With r²SCAN, we obtain for LiHgGaTe3 [C222_1] a r2SCAN electronic dielectric constant of 8.37.